ThMnSe3 [Cmcm], P substituting for Se (5-fold site), 16.7% P
functional: optB88-vdW
remark: not the ground state
DOS near EF (about ±0.4 eV): 0.481 states/eV per atom
spin polarisation near the Fermi level: -15.58 %
net spin magnetisation per cell: 6.28 μB
largest atomic spin magnetic moment: 3.672 μB

Ga₂NP [P3m1, trigonal], Si replacing Ga (Si_Ga) (next to 1 N), 25% Si doping
functional: DFT-PBEsol
remark: doubtful
DOS near EF (about ±0.4 eV): 0.191 states/eV per atom